Computed values

crystal & symmetry & functional & mean Bader charge (La) [e] & mean Bader charge (Ni) [e] & mean Bader charge (Cu) [e] & mean Bader charge (P) [e] \\
\hline
tetragonal CuLa$_2$Ni$_4$P$_3$ & No. 115 & DFT-r2SCAN & 1.55 & -0.10 & -0.09 & -0.87 \\